Computed values

Crystal  Space group  Case  observed  Theory  Remark  Result
WMoSe4  P-6m2  -1.6% biaxial strain in the (0001) plane  -  PBE+D3(BJ)  -  ε$_⊥$ (normal to the (0001) plane) 0.662 %
Al3P2As  P3m1  +0.75% uniaxial strain along [0001]  -  SevenNet-0 (machine-learned potential)  -  volume per atom 21.7 Å³/atom
V$_3$MnLi$_2$O$_8$  R3m  -  -  SevenNet-0 (machine-learned potential)  -  elastic modulus C$_{44}$ 19.03 GPa; ν$_{VRH}$ 0.392; polycrystalline longitudinal sound velocity 6.022 km s⁻¹; isotropic aggregate V$_S$ 2.542 km s⁻¹; θ$_D$^el 386.3 K
Hf$_3$S$_5$Se  -  nanosheet  -  HSE06  -  calculated band gap 1.85 eV
B-niobium pentoxide  -  uniaxial strain ∥ [010]: +0.8%  -  r2SCAN  -  direction-averaged hole mass m$_h$ (harmonic mean) 3.700 m0
Al$_2$Ga$_2$N$_2$AsP  P2  (001) biaxial strain, ε = +0.5%  -  r2SCAN  -  strain energy per atom 0.459 meV/atom; average in-plane stress (tensile positive) 0.929 GPa
MgV2O6  C2/m  at 2 GPa  -  mBJ  -  calculated smallest direct gap 3.046 eV
CaGa2As2  R-3m  -2% uniaxial strain along [11-20]  unstrained CaGa2As2 (trigonal): density = 4.793 g/cm³ (200 K, calculated from X-ray cell)  PBE  -  lattice parameter a 4.030 Å; unit-cell parameter c 25.34 Å; density 4.660 g/cm³; mean nearest-neighbour (NN) spacing 2.604 Å; minimum distance from As to its nearest neighbors 2.532 Å; longest As–neighbour distance in the first coordination sphere 2.556 Å
Ga$_5$InP$_3$As$_3$  Pm  uniaxial strain ∥ [001]: +2%  -  PBEsol  -  strain energy per atom 3.052 meV/atom; longitudinal stress in uniaxial tension (+) or compression (−) 2.226 GPa
CTiO$_4$  F-43m  -  -  PBEsol  doubtful  direction-averaged hole mass m$_h$ (harmonic mean) 1.542 m0
Al$_4$Se$_3$Te$_3$  P2/m  (001) biaxial strain, ε = -1%  -  PBE+D3(BJ)  -  DOS near E$_F$ (about ±0.2 eV) 0.180 states/eV per atom; strain energy per atom 2.125 meV/atom; average in-plane stress (tensile positive) -1.347 GPa
In$_2$PAs  Pm  (001) biaxial strain, ε = -0.5%  -  PBEsol  -  volume per atom 26.6 Å³/atom
rutile palladium dioxide  -  -  -  r2SCAN  -  DOS near E$_F$ (about ±0.2 eV) 0.685 states/eV per atom
AlInPAs  R3m  (0001) biaxial strain, ε = -0.5%  -  GFN1-xTB (tight binding)  -  strain energy per atom 0.420 meV/atom; average in-plane stress (tensile positive) -0.555 GPa
GaMo$_2$C MAX phase  -  (0001) biaxial strain, ε = -2.4%  -  PET-OMAD-S (machine-learned potential)  -  strain energy per atom 6.779 meV/atom; average in-plane stress (tensile positive) -3.298 GPa
CdMgTe$_2$  I-42d  -  -  PET-OMAD-S+D3(BJ) (machine-learned potential)  -  heat of formation -0.51 eV/atom
VMnBa$_2$O$_6$  Pmm2  -  -  PBE  -  net spin moment 0.36 Bohr magnetons per atom
Al$_2$InN$_3$  Cc  -  -  PBEsol  -  volume per atom 11.9 Å³/atom
AgLiSe  P4/nmm  (001) biaxial strain, ε = +1%  -  MACE-MPA-0 (machine-learned potential)  -  volume per atom 18.6 Å³/atom
double perovskite MoMnBa$_2$O$_6$  -  -  -  PBEsol  -  net spin moment 0.45 Bohr magnetons per atom
alpha-molybdenum trichloride  -  (001) biaxial strain, ε = -2.4%  -  HSE06@PBE  -  largest local spin magnetic moment μ$_{spin}$ 1.447 Bohr magnetons
Pb3HfZrRuO9  P3m1  -  -  PBEsol  -  volume per atom 13.5 Å³/atom
Pt4SiGe3  Pm  +2% biaxial strain in the (100) plane  -  r2SCAN  -  volume per atom 16.4 Å³/atom
ZrTi3O8  Cmmm  -  -  LDA  -  volume per atom 10.6 Å³/atom